| formula | space group | functional | result |
|---|---|---|---|
| KLiHg$_{2}$Br$_{6}$ (potassium lithium mercury bromide) | R$\bar{3}$, no. 148 | r²SCAN+rVV10 | average QTAIM atomic volume of K 20.7 Å³; average QTAIM atomic volume of Li 3.8 Å³; average QTAIM atomic volume of Hg 27.9 Å³; average QTAIM atomic volume of Br 38.9 Å³ |
| Tl$_{2}$Np$_{2}$ZrSe$_{6}$ (thallium neptunium zirconium selenide) | C2/m, no. 12 | r²SCAN+rVV10 | average QTAIM atomic volume of Tl 31.7 Å³; average QTAIM atomic volume of Np 21.9 Å³; average QTAIM atomic volume of Zr 13.9 Å³; average QTAIM atomic volume of Se 34.6 Å³ |